Calculated properties

With DFT (r2SCAN), we obtain for Rb2NaInF6 in Fm-3m a distance to the next valence band of 0.00 eV. Calculations on Sr3P in Pnma with r²SCAN+rVV10 yield a magnetisation of 0.075 T and a spin polarisation at Fermi level of 71 %. With DFT (r2SCAN), we obtain for Pm3DyO6 in R-3 a formation energy of -3.73 eV/atom. With DFT (r2SCAN), we obtain for LiBa3NbO6 in R-3c an electron mass (in the ab plane) of 1.7 m_e and an electron mass (along c) of 0.65 m_e. Calculations on La2Mo3O12 in P-421m with DFT (r2SCAN) yield a distance to the next valence band of 0.00 eV. Calculations on Li2ZrP2 in P-3m1 with DFT (r2SCAN) yield an electrons per atom (filled shells, Zr 4d) of 2.8, an electrons per atom (filled shells, P 3p) of 4.3 and a band centre from the Fermi level (filled shells, P 3p) of -2.71 eV. With DFT (r2SCAN), we obtain for CoFe2Se4 in C2/m a volume of 19.7 Å³/atom. With r²SCAN+rVV10, we obtain for GdScCCl2 in P3m1 a formation energy of -1.78 eV/atom.